When hexagonal LaMgSn (P6_3/mmc, no. 194) is calculated with r²SCAN, the real part of the relative permittivity at 633 nm is 3.9 and the ε″(633 nm) is 21.
When monoclinic Y4SbPS2 (P2/m, no. 10) is calculated with r²SCAN, the real part of the relative permittivity at 633 nm is 3.8 and the ε″(633 nm) is 4.3.
When tetragonal MgCu4Zn8 (I4/mmm, no. 139) is calculated with r²SCAN, the real part of the relative permittivity at 633 nm is -28 and the ε″(633 nm) is 26.
We ran r²SCAN on tetragonal V2CuSb3 (P-4m2, no. 115) and found that its real part of the relative permittivity at 633 nm is 16 and its ε″(633 nm) is 21.
We ran r²SCAN on Ta6MnAl (Pm-3) and found that its real part of the relative permittivity at 633 nm is -7.5 and its ε″(633 nm) is 32.
We ran r²SCAN+rVV10 on trigonal LaIrI (P-3m1, no. 164) and found that its real part of the relative permittivity at 633 nm is 8.5 and its ε″(633 nm) is 8.1.
When tetragonal ZrTi2Ru3 (P4/mmm, no. 123) is calculated with r²SCAN, the real part of the relative permittivity at 633 nm is 18 and the ε″(633 nm) is 34.
We ran r²SCAN on monoclinic Y3Pt3Al8 (C2/m, no. 12) and found that its real part of the relative permittivity at 633 nm is -2.9 and its ε″(633 nm) is 20.
When tetragonal YScGa6 (P4/mmm, no. 123) is calculated with r²SCAN, the real part of the relative permittivity at 633 nm is -12 and the ε″(633 nm) is 36.
When tetragonal ZrMnNiSi2 (I-4m2, no. 119) is calculated with r²SCAN, the real part of the relative permittivity at 633 nm is 2.8 and the ε″(633 nm) is 20.
When rhombohedral CuIn4SbS8 (R3m, no. 160) is calculated with r²SCAN, the real part of the relative permittivity at 633 nm is 11 and the ε″(633 nm) is 3.3.
We ran r²SCAN+rVV10 on monoclinic La3SnO (C2/m, no. 12) and found that its real part of the relative permittivity at 633 nm is 0.34 and its ε″(633 nm) is 15.
When tetragonal V3Cr2Ru (P4/mmm, no. 123) is calculated with r²SCAN, the real part of the relative permittivity at 633 nm is 18 and the ε″(633 nm) is 40.
We ran r²SCAN on orthorhombic ScIr2Ga3 (Cmcm, no. 63) and found that its real part of the relative permittivity at 633 nm is -2.8 and its ε″(633 nm) is 21.
When cubic ScPtCuSn (F-43m, no. 216) is calculated with r²SCAN, the real part of the relative permittivity at 633 nm is -11 and the ε″(633 nm) is 22.
We ran r²SCAN on Ta5VRh2 (P-4m2) and found that its real part of the relative permittivity at 633 nm is -2.2 and its ε″(633 nm) is 41.
We ran r²SCAN on BaAu2 (P6/mmm) and found that its real part of the relative permittivity at 633 nm is 0.06 and its ε″(633 nm) is 18.
When monoclinic Mg8Rh2Zn (C2/m, no. 12) is calculated with r²SCAN, the real part of the relative permittivity at 633 nm is -9.4 and the ε″(633 nm) is 24.
We ran r²SCAN on orthorhombic NiIr2 (Immm, no. 71) and found that its real part of the relative permittivity at 633 nm is -24 and its ε″(633 nm) is 40.
When trigonal tantalum hemicarbide (P-31m, no. 162) is calculated with r²SCAN, the real part of the relative permittivity at 633 nm is 6.7 and the ε″(633 nm) is 19.
When tetragonal Sc2AsO2 (I4/mmm, no. 139) is calculated with r²SCAN, the real part of the relative permittivity at 633 nm is 0.83 and the ε″(633 nm) is 0.49.
We ran r²SCAN on Ta4Sn (C2/m) and found that its real part of the relative permittivity at 633 nm is 4.7 and its ε″(633 nm) is 27.
We ran r²SCAN on Sc4CuAgGa2 (R-3m) and found that its real part of the relative permittivity at 633 nm is 2.3 and its ε″(633 nm) is 15.
We ran r²SCAN on tetragonal La2Ir4ZnGe3 (P-4m2, no. 115) and found that its real part of the relative permittivity at 633 nm is 4.2 and its ε″(633 nm) is 21.
We ran r²SCAN on Pd4AgSb (C2/m) and found that its real part of the relative permittivity at 633 nm is -8.0 and its ε″(633 nm) is 16.
When tetragonal Sc2NbRh5B2 (P4/mbm, no. 127) is calculated with r²SCAN, the real part of the relative permittivity at 633 nm is 11 and the ε″(633 nm) is 21.
When cubic DyPd2Sn (Fm-3m, no. 225) is calculated with r²SCAN, the real part of the relative permittivity at 633 nm is -5.3 and the ε″(633 nm) is 13.
We ran r²SCAN on orthorhombic LaMg5Sn2 (Immm, no. 71) and found that its real part of the relative permittivity at 633 nm is -1.4 and its ε″(633 nm) is 21.
We ran r²SCAN on tetragonal La2Rh3PtGa4 (P-4m2, no. 115) and found that its real part of the relative permittivity at 633 nm is 0.99 and its ε″(633 nm) is 16.
When orthorhombic Y3Pd2Ag (Cmmm, no. 65) is calculated with r²SCAN, the real part of the relative permittivity at 633 nm is -5.1 and the ε″(633 nm) is 9.4.
We ran r²SCAN on ScNi (Cmcm) and found that its real part of the relative permittivity at 633 nm is -0.88 and its ε″(633 nm) is 19.
When tetragonal LaPd4In6 (I-42m, no. 121) is calculated with r²SCAN, the real part of the relative permittivity at 633 nm is -2.9 and the ε″(633 nm) is 27.